Simulation summary

trigonal TaSn$_{2}$S$_{2}$Se$_{4}$ (P3m1) by vdW-DF-cx -> N(E) within ~0.4 eV of E$_{F}$ 0.262 states/eV per atom